{"formula": "Hf(cyclo[C(CH2)CHCHCHCH]) adsorbed on Hf/N-terminated HfN(100)", "xc": "optB88-vdW//rev-vdW-DF2", "remark": "the same calculation in rev-vdW-DF2 missed its lab check", "E_f [reference phases: Hf(s), CH4(g), H2(g)] [eV]": 5.51}